LAK on r2SCAN geometries run on amorphous InGaZnO4 with a low mass density of 4.75 g cm⁻³, O atom (bonded to 1 In, 2 Ga and 1 Zn; to 1 In and 2 Ga without the defect; 2.88 Å from the defect) at an O vacancy holding one H (charge +1; as H on metal; the missing O was bonded to 1 In and 2 Ga; nearest metals In at 2.0 Å, Ga at 2.7 Å, Ga at 2.9 Å, Zn at 3.2 Å and Zn at 3.3 Å) (remark: such values missed their lab check; a learned potential made the glass; includes a lasting rearrangement of the glass) finished: ¹⁷O quadrupolar coupling constant C_Q = -3.51 MHz